Computed values

LAK on r2SCAN geometries predicts that a Ga atom (bonded to 4 O; 3.81 Å from the defect) at interstitial H (charge -1; as H on metal; nearest metals Zn at 1.7 Å, Ga at 1.7 Å, Zn at 2.8 Å, Ga at 3.1 Å and Ga at 3.1 Å) in amorphous Ga-Zn-O with Ga:Zn = 5:1 (remark: such values missed their lab check; a learned potential made the glass; usually not the lowest form at this charge) has a quadrupole coupling C_Q of ⁷¹Ga of -17.4 MHz.
HSE gives a defect pair of arsenic replacing germanium and arsenic replacing germanium in argutite (GeO$_2$) (charge +1, spin 1/2, about C2v symmetry, nucleus: Ge with 6 O at 1.85 to 1.92 Å, 2.87 Å from the atom with the most spin) (remark: this charge is never the stable one; the isotropic part lacks core polarization) a principal ⁷³Ge hyperfine value (smallest in size) of -22.2 MHz, a principal ⁷³Ge hyperfine value (middle in size) of -22.3 MHz and a principal ⁷³Ge hyperfine value (largest in size) of -22.4 MHz.
r2SCAN on r2SCAN+rVV10 geometries gives a surface Mo atom (bonded to H and 10 Mo, and to Si of the adsorbate; level with the adsorbate-free surface's top heavy atom; one of 2 alike) beside intact adsorbed SiH2(NEt2)2 on bare Mo(110) (coverage 0.65 per nm²) (remark: at best metastable, as a reacted form is lower) a Bader charge of Mo (ground state) of 0.10 e and a Bader charge of Mo (with the core hole, counting its charge) of -0.39 e.
r2SCAN+rVV10 predicts that the band of the O-C stretch of CH2 bonded to C and O (mixed with the skeletal bend at CH2 bonded to C and O; rock of CH2 bonded to C and O; the lower in wavenumber of 2 such; one mode per cell) at the reacting site after the step O-HfCl3* + glycol → O-HfCl2(OCH2CH2OH)* + HCl (earlier: HfCl4 binds at O-H and loses Cl as HCl) on α-cristobalite SiO$_2$(101) slab bearing 4.9 single silanols (≡Si-OH) per square nanometer of surface (slab model with a cell area of 1.6 nm²) (remark: not checked against measurements; the product may have lower forms) has an infrared intensity (per cell, field normal to the surface) of 1.0 km/mol.
r2SCAN+rVV10 predicts that the ligand transfer F* + BCl3 → Cl* + BFCl2, which hands Cl to a top Ba atom (originally bonded to 7 F) on BaF$_2$ (111) surface (in-plane supercell area: 1.48 nm2) has a zero-point correction to the adsorption energy before reaction of 0.03 eV and a zero-point correction to the reaction energy (from the separated reactants to the separated products) of 0.03 eV.
HSE predicts that F on O's site next to Sr on Hf's site in monoclinic HfO2 [P21/c] (charge 0, spin 1/2, on the O site with 3 Hf at a mean 2.08 Å, about C1 symmetry, nucleus: Hf with 7 O at 2.03 to 2.27 Å, 3.91 Å from the atom with the most spin) (remark: this charge is never the stable one; the isotropic part lacks core polarization) has a principal ¹⁷⁷Hf hyperfine value (smallest in size) of 4.55 MHz, a principal ¹⁷⁷Hf hyperfine value (middle in size) of 4.65 MHz and a principal ¹⁷⁷Hf hyperfine value (largest in size) of 14.6 MHz.
optB88-vdW//rev-vdW-DF2 predicts that SiH$_3$CH$_3$(ads) → CH$_3$(ads) + SiH$_3$(ads) on CoSi(100) (Co/Si termination, Co precoverage 20.5 nm⁻²) (periodic surface cell of 1.17 square nanometres) (remark: the same calculation in rev-vdW-DF2 missed its lab check on clean surfaces' barriers; a pose with a barely broken bond is lower; an adsorbed state may be short-lived; it may split as it lands; the path may rise further; only an estimate, as no saddle converged; further bonds break past the saddle) has an activation barrier from the adsorbed reactant of 0.29 eV.
PBEsol (partly with r2SCAN force constants) + T-matrix and Boltzmann transport gives carbon replacing oxygen in alpha-Al$_2$O$_3$ (defect conc. 1E20/cm³, zero charge, 2 unpaired e⁻) (remark: the same calculation in r2SCAN missed its lab check; leaves out scattering by the defect's spin or reorientation) a mean phonon-defect scattering rate from the mass change alone (2 THz) of 0.0017 ns⁻¹, a mean phonon-defect scattering rate from the mass change alone (3 THz) of 0.0083 ns⁻¹, a mean phonon-defect scattering rate from the mass change alone (4 THz) of 0.026 ns⁻¹, a mean phonon-defect scattering rate from the mass change alone (6 THz) of 0.14 ns⁻¹, a mean phonon-defect scattering rate from the mass change alone (8 THz) of 0.30 ns⁻¹ and a mean phonon-defect scattering rate from the mass change alone (12 THz) of 6.7 ns⁻¹.
r²SCAN predicts that Si on Al's site next to a vacancy of N in wurtzite AlN [P63mc] (net spin 1 μB at charge -1 and 0 μB at charge -2, in a metastable form at charge -1) (remark: one charge is never the lowest (negative U); such energies were too low in their lab check) has a vertical photoionization energy (electron release from charge -2) of 1.93 eV and a vertical emission energy if radiative (hole capture at charge -2) of 2.98 eV.
transition-state theory on RPBE with PBEsol's prefactor gives a single Al adatom on Rh(110) (remark: the same calculation in r2SCAN+rVV10 missed its lab check on barriers) a rate per path of hopping in the second easiest direction (25 °C) of 2.9e-10 s⁻¹, a rate per path of hopping in the second easiest direction (100 °C) of 8.3e-06 s⁻¹, a rate per path of hopping in the second easiest direction (250 °C) of 1.0 s⁻¹ and a rate per path of hopping in the second easiest direction (400 °C) of 670 s⁻¹.
r2SCAN+rVV10 predicts that germanium (111), monolayer hydrogen-terminated (one H per top Ge atom), after 4.8 H per nm² are replaced by chlorine (in-plane supercell area: 1.25 nm2) has a number of broken back bonds in the cell of 0.
RPBE on r2SCAN geometries predicts that Bi migration by the vacancy mechanism in CuAl2 [I4/mcm] (on Al's site, paired with a vacancy of Al, rich limits set by the pure elements or spontaneous vacancies, ignoring other compounds) (remark: the same calculation in r2SCAN missed its lab check; an upper bound; diffusion in real samples may be far faster) has an activation energy of diffusion with equilibrium vacancies (Cu-rich) of 1.46 eV and an activation energy of diffusion with equilibrium vacancies (Al-rich) of 1.69 eV.
harmonic transition-state theory on rev-vdW-DF2 gives the reaction WF6* + SiH3* → WF5* + SiH3F* on W(110) (remark: this method missed its lab check on barriers; DFT didn't follow the whole path) a log10 of the backward rate constant in s⁻¹ (300 °C, per site at unit coverages) of -6.2.
RPBE//r2SCAN+rVV10 gives the reaction AsH2C(CH3)3(g) + CH3* → AsHC(CH3)3* + CH4(g) (exchange with a surface group; the molecule's H atom bonds to the surface group's C atom, and the rest of the molecule stays on the surface) at a surface Ga atom on otherwise clean GaP(110) (an adjacent P capped with H, A$_{cell}$ = 1.25 nm²) (remark: not checked against measurements) an activation barrier (from the adsorbed state) of 1.74 eV, a transition-state energy (relative to the separated reactants) of 1.64 eV and a reverse barrier (from the adsorbed products) of 1.76 eV.
r²SCAN predicts that B interstitial in a-Cu$_{50}$Ta$_{50}$ (optimized from starting points in the largest free-volume pockets, avg. over sites) (remark: not checked against measurements; a learned potential made the glass) has a solution energy (against bulk B) of -0.59 eV and a solution energy at the easiest hop's saddle (against bulk B) of 0.32 eV.
RPBE + dilute-defect thermodynamics with r2SCAN vibrations predicts that interstitial Mo in MoSi2 [I4/mmm] (in an open site, not as a dumbbell, lowest such form found) (remark: not checked against measurements; may not be converged with the cell's size) has a log10 of the equilibrium concentration per lattice site at 400 °C (stoichiometric crystal) of -64.9, a log10 of the equilibrium concentration per lattice site at 400 °C (0.2 at.% excess Mo) of -45.4 and a log10 of the equilibrium concentration per lattice site at 400 °C (0.2 at.% excess Si) of -77.5.
HISS predicts that a defect pair of nitrogen replacing oxygen and an oxygen vacancy in beta-Ga$_2$O$_3$ (on O bonded to 3 Ga at 1.91 Å on average and O bonded to 4 Ga at 2.01 Å on average, magnetization 1 μB per cell at charge 0 and 0 μB per cell at charge -1, not the lowest-energy form at charge -1) (remark: one charge is never the lowest (negative U); the host also self-traps holes; such values missed their lab check) has a vertical emission energy if radiative (hole capture at charge -1) of 2.71 eV and a vertical photoionization energy (hole release from charge 0) of 5.38 eV.
HSE06 ΔSCF on r2SCAN geometries predicts that a Ga atom (with a share of the trapped electrons; neighbours O at 1.86, 1.87 and 1.88 Å; nearest metal Ga at 2.51 Å; 1.58 Å from the defect) at an O vacancy (charge 0; the missing O was bonded to 2 Ga and 1 Zn; nearest metals Ga at 1.6 Å, Ga at 1.8 Å, Zn at 2.5 Å, Zn at 3.0 Å and Zn at 3.4 Å) in amorphous Ga-Zn oxide (Ga:Zn = 1:5) (remark: not checked against measurements; a learned potential made the glass) has a core-level Ga 2p binding-energy shift (relative to its element's mean in the defect-free film) of -0.52 eV.
r²SCAN gives an In atom (bonded to 4 O; to 5 O without the defect; 2.84 Å from the defect) at an O vacancy (charge 0; the missing O was bonded to 1 In and 3 Zn; nearest metals Zn at 1.5 Å, Zn at 1.7 Å, Zn at 1.8 Å, In at 2.8 Å and In at 2.9 Å) in amorphous In-Zn-O with In:Zn = 1:2 (remark: not checked against measurements; a learned potential made the glass; with the core hole its sign may differ) an initial-state In 1s binding-energy shift (relative to its element's mean in the defect-free film) of 0.30 eV and an initial-state In 1s binding-energy shift (relative to the same atom without the defect) of 0.14 eV.
optB88-vdW//rev-vdW-DF2 gives the reaction Ni(CH2CHCH2)Cp(g) → Ni(s) + CpH(g) + 1/3 CH3CHCH2(g) + C2H2(g) (remark: this method missed its lab check, putting depositions too far uphill) an electronic reaction energy of 1.54 eV, a reaction free energy with each gas at 1 bar (200 °C) of 0.41 eV, a reaction free energy with each gas at 1 bar (300 °C) of 0.19 eV and a reaction free energy with each gas at 1 bar (400 °C) of -0.02 eV.
r²SCAN predicts that phosphorus replacing yttrium in trigonal YOF has a distance from the P atom to its nearest neighbour, O (charge -2) of 1.74 Å and a displacement of the P atom from the lattice site (charge -2) of 1.00 Å.
ωB97M(2) with measured sublimation enthalpies and rev-vdW-DF2's formation energy of the solid predicts that the reaction 4/3 Al(CH3CH(CH2)CH3)3(g) + 1/2 [RhCl(CO)2]2(g) → RhAl(s) + 1/3 AlCl3(g) + 4 CH3C(CH2)CH3(g) + 2 CO(g) + 2 H2(g) (remark: the same calculation in ωB97M-V missed its lab check) has a reaction enthalpy at 298 K of 0.72 eV.
HSE06 on r2SCAN+rVV10 geometries predicts that wurtzite GaN co-doped with Sr (12.5% of cation sites) and Ge (12.5% of cation sites) (fully relaxed, one Ga$_{36}$Sr$_6$Ge$_6$N$_{48}$ SQS, lowest unconstrained polarization switching pathway found for 48 f.u.) (remark: not checked against measurements) has a switching barrier of 87.2 meV per formula unit.
r2SCAN ΔSCF predicts that a hydroxyl's O at an O vacancy holding two H (charge +2) in amorphous In-Ga-Zn oxide (In:Ga:Zn = 3:2:1) (remark: a learned potential made the glass) has a scatter (1σ) of the core-level O 1s binding-energy shift (over 8 sites) of 0.33 eV.